DFT results

According to HSE06 on r²SCAN+rVV10 geometries, a free-standing (001) film of 6 cation layers cut from polar orthorhombic (Pca21) HfO2 (polar axis c, at -3% biaxial strain, bare, faces named by its polarization as cut) (remark: not checked against measurements) has an energy of the equally strained crystal that it was cut from relative to the bulk monoclinic (P21/c) phase without strain of 176.0 meV per cation.